DFT results

## LaMn2Ge2N (Cmmm), -1% biaxial strain in the (001) plane
r²SCAN results
density of states within about 0.4 eV of the Fermi level: 0.471 states/eV per atom
highest zone-centre vibration of the computed cell: 496.9 cm⁻¹
largest spin moment on one atom: 3.043 μB
energy relative to the unstrained cell: 2.049 meV/atom
mean in-plane stress, positive in tension: -2.223 GPa

## ordered Ge0.75Sn0.25C (No. 187)
rev-vdW-DF2 results
formation energy: 1.07 eV per atom

## Ca2MgY (No. 99)
GGA-PBEsol results
bulk modulus: 25 GPa

## MgCu2SiSeTe3 (No. 8)
HSE results
volume: 26.5 Å³ per atom